Calculated properties

Task: estimate the DFT (r2SCAN) result for Ag1 Co7 (space group Fm-3m) (on the lattice of Co7Cu).
Answer: minimum optical phonon frequency ω<sub>min</sub> at the Γ point (imaginary modes negative) 107.6 cm-1

Q: What does MS-B86bl give for In2 Rh1 (space group Cmc2<sub>1</sub>) (+3% uniaxial strain along [001], other dimensions held)?
A: The density of states within about 0.2 eV of the Fermi energy is 0.372 states/eV per atom.

Task: estimate the PET-OMat-S (machine-learned potential) result for Al1 Ga1 P2 (space group P-4m2) (-1.6% biaxial strain in the (110) plane).
Answer: strain energy E<sub>s</sub> 4.476 meV per atom and mean in-plane stress (negative in compression) -2.162 GPa

Task: estimate the DFT-PBEsol result for Co1 Mn1 Rh1 Si1 (space group F-43m).
Answer: minimum optical phonon frequency ω<sub>min</sub> at the Γ point (imaginary modes negative) 226.8 cm-1